MoSi2 in No. 139, O at an interstitial site (O_i), O incorporated from H2O with loss of H2, at its preferred site coordinated to 2 Si and 2 Mo | RPBE on rescaled r2SCAN geometries (remark: not checked against measurements) | solution energy (without zero-point energy) 3.80 eV | solution energy (with zero-point energy from r2SCAN) 3.61 eV